{"compound": "amorphous Ga-Zn oxide (Ga:Zn = 2:1)", "system": "Ga atom (with a share of the trapped electrons; neighbours O at 1.88, 1.93 and 1.98 Å; H at 2.05 Å; nearest metal Ga at 2.42 Å; 1.47 Å from the defect) at an O vacancy holding one H (charge -1; as H on metal; the missing O was bonded to 3 Ga; nearest metals Ga at 1.5 Å, Ga at 1.7 Å, Ga at 2.1 Å, Zn at 3.6 Å and Ga at 3.6 Å)", "method": "HSE06 ΔSCF on r2SCAN geometries", "remark": "not checked against measurements; a learned potential made the glass; metals trap two of the electrons; without the cell's charged background, about 0.2 eV higher per unit of positive charge", "Ga 2p binding energy relative to the average for gallium in the defect-free film [eV]": -0.45}
{"compound": "amorphous indium gallium oxide with an atomic In:Ga ratio of 1:2", "system": "Ga atom (with a share of the trapped electrons; neighbours O at 1.82, 1.96 and 2.01 Å; nearest metal In at 2.64 Å; 1.63 Å from the defect) at an O vacancy (charge 0; the missing O was bonded to 2 In and 1 Ga; nearest metals Ga at 1.6 Å, In at 1.7 Å, In at 2.7 Å, In at 2.9 Å and Ga at 3.4 Å)", "method": "HSE06 ΔSCF on r2SCAN geometries", "remark": "not checked against measurements; a learned potential made the glass", "Ga 2p binding energy relative to the average for gallium in the defect-free film [eV]": -0.45}
{"compound": "non-crystalline Ga2O3", "system": "Ga atom (with a share of the trapped electrons; neighbours O at 1.88 and 1.99 Å; H at 1.58 Å; nearest metal Ga at 2.40 Å; 1.0 Å from the defect) at an O vacancy with one H 2.3 Å away (charge -1; as H on metal; the missing O was bonded to 3 Ga; the metals nearest to the vacant site are Ga at 1.0 Å, Ga at 1.7 Å, Ga at 3.0 Å, Ga at 3.5 Å and Ga at 3.6 Å)", "method": "LAK ΔSCF on r2SCAN geometries", "remark": "not checked against measurements; a learned potential made the glass; metals trap two of the electrons; includes a lasting rearrangement of the glass; without the cell's charged background, about 0.2 eV higher per unit of positive charge", "Ga 2p binding energy relative to the average for gallium in the defect-free film [eV]": -0.41}
{"compound": "amorphous gallium zinc oxide with an atomic Ga:Zn ratio of 5:1", "system": "Ga atom (neighbours O at 1.78, 1.84, 1.88 and 2.09 Å; nearest metal Ga at 3.11 Å; 1.68 Å from the defect) at an O vacancy (charge +2; the missing O was bonded to 3 Ga; nearest metals Ga at 1.7 Å, Ga at 2.4 Å, Ga at 2.7 Å, Ga at 2.9 Å and Ga at 3.2 Å)", "method": "r2SCAN ΔSCF", "remark": "not checked against measurements; a learned potential made the glass; without the cell's charged background, about 0.2 eV higher per unit of positive charge", "Ga 2p binding energy relative to the average for gallium in the defect-free film [eV]": 0.43}
{"compound": "amorphous In-Ga oxide (In:Ga = 2:1)", "system": "Ga atom (neighbours O at 1.84, 1.89, 1.99, 2.02, 2.11 and 2.24 Å; nearest metal Ga at 2.90 Å; 2.59 Å from the defect) at interstitial H (charge +1; as a hydroxyl; nearest metals Ga at 2.6 Å, In at 2.7 Å, In at 2.8 Å, In at 2.8 Å and Ga at 3.1 Å)", "method": "LAK ΔSCF on r2SCAN geometries", "remark": "not checked against measurements; a learned potential made the glass; without the cell's charged background, about 0.2 eV higher per unit of positive charge", "Ga 2p binding energy relative to the average for gallium in the defect-free film [eV]": 0.20}
{"compound": "amorphous phase of In-Ga-Zn-O with 1:4:1 cation stoichiometry", "system": "Ga atom (with a share of the trapped electrons; neighbours O at 1.85, 1.91 and 1.92 Å; nearest metal Ga at 2.37 Å; 1.66 Å from the defect) at an O vacancy holding one H (charge -1; as H on metal; the missing O was bonded to 3 Ga; nearest metals Ga at 1.7 Å, Ga at 1.7 Å, Ga at 1.7 Å, Ga at 3.5 Å and Ga at 3.7 Å)", "method": "HSE06 ΔSCF on r2SCAN geometries", "remark": "not checked against measurements; a learned potential made the glass; metals trap two of the electrons, and in HSE06 such forms are almost never as stable as charge +1; without the cell's charged background, about 0.2 eV higher per unit of positive charge", "Ga 2p binding energy relative to the average for gallium in the defect-free film [eV]": -0.66}
{"compound": "amorphous phase of In-Ga-Zn-O with 2:3:1 cation stoichiometry", "system": "Ga atom (neighbours O at 1.80, 1.82, 1.90 and 1.92 Å; nearest metal In at 3.00 Å), defect-free, quenched sample 3", "method": "LAK ΔSCF on r2SCAN geometries", "remark": "not checked against measurements; a learned potential made the glass", "Ga 2p binding energy relative to the average for gallium in the defect-free film [eV]": 0.02}
{"compound": "amorphous InGaZnO4 (cooled at 3 K/ps)", "system": "metal atom (of those within 4 Å) whose 1s level changes most at interstitial H (charge +1)", "method": "r2SCAN ΔSCF", "remark": "not checked against measurements; a learned potential made the glass; without the cell's charged background, about 0.2 eV higher per unit of positive charge; some sites include a lasting rearrangement of the glass", "Ga 2p BE shift vs. the defect-free film's Ga mean (average of 8 Ga sites) [eV]": 0.02, "Ga 2p BE shift vs. the defect-free film's Ga mean (lowest of 8 Ga sites) [eV]": -0.57, "Ga 2p core-level binding energy shift relative to the Ga average in the defect-free film (maximum over 8 sites where the atom is Ga) [eV]": 0.49, "In 3d BE shift vs. the defect-free film's In mean (average of 18 In sites) [eV]": 0.20, "In 3d BE shift vs. the defect-free film's In mean (lowest of 18 In sites) [eV]": -0.16, "In 3d core-level binding energy shift relative to the In average in the defect-free film (maximum over 18 sites where the atom is In) [eV]": 0.62}
{"compound": "amorphous gallium zinc oxide with an atomic Ga:Zn ratio of 1:1", "system": "Ga atom (with a share of the trapped electrons; neighbours O at 1.87, 1.88 and 1.98 Å; nearest metal Ga at 2.54 Å; 2.83 Å from the defect) at interstitial H (charge -1; as a hydroxyl; nearest metals Ga at 2.4 Å, Ga at 2.6 Å, Zn at 2.7 Å, Ga at 2.8 Å and Ga at 2.8 Å)", "method": "r2SCAN ΔSCF", "remark": "not checked against measurements; a learned potential made the glass; metals trap two of the electrons; without the cell's charged background, about 0.2 eV higher per unit of positive charge", "Ga 2p binding energy relative to the average for gallium in the defect-free film [eV]": -0.56}